First-principles data

crystal & space group & theory & result \\
\hline
Pb2Zr3S8 & C2/m & r2SCAN+rVV10 & elastic constant (C11) 87.3 GPa; elastic constant (C12) 29.2 GPa; elastic constant (C13) 44.8 GPa; elastic constant (C22) 92.8 GPa; elastic constant (C23) 47.4 GPa; elastic constant (C33) 97.4 GPa \\
tetragonal Rh₂TaCa & P4/mmm, No. 123 & DFT-r2SCAN & elastic constant (C11) 224 GPa; elastic constant (C12) 102 GPa; elastic constant (C13) 70.9 GPa; elastic constant (C33) 181 GPa; elastic constant (C44) 39.7 GPa; elastic constant (C66) 52.2 GPa \\
SrRu2P2 & I4/mmm & DFT-r2SCAN & elastic constant (C11) 238 GPa; elastic constant (C12) 100 GPa; elastic constant (C13) 55.5 GPa; elastic constant (C33) 92.0 GPa; elastic constant (C44) 32.0 GPa; elastic constant (C66) 128 GPa \\
ScSeBr & Pmmn & r2SCAN+rVV10 & elastic constant (C44) 15.0 GPa; elastic constant (C55) 11.0 GPa; elastic constant (C66) 28.3 GPa \\
rhombohedral ordered CsMg₀.₇₅Cd₀.₂₅F₃ & R3̄m, No. 166 & DFT-r2SCAN & elastic constant (C11) 84.1 GPa; elastic constant (C12) 35.0 GPa; elastic constant (C13) 33.8 GPa; elastic constant (C33) 107 GPa; elastic constant (C44) 23.4 GPa; elastic constant (C14) -0.4 GPa \\
monoclinic Cu₂Fe₂Sr₃As₄ & P2/c, No. 13 & DFT-r2SCAN & elastic constant (C46) 6.1 GPa \\
monoclinic CuZr₂Si₂ & C2/m, No. 12 & DFT-r2SCAN & elastic constant (C11) 271 GPa; elastic constant (C12) 112 GPa; elastic constant (C13) 68.7 GPa; elastic constant (C22) 245 GPa; elastic constant (C23) 106 GPa; elastic constant (C33) 291 GPa \\
monoclinic NiZrHfAs & P2₁/m, No. 11 & DFT-r2SCAN & elastic constant (C46) 8.3 GPa \\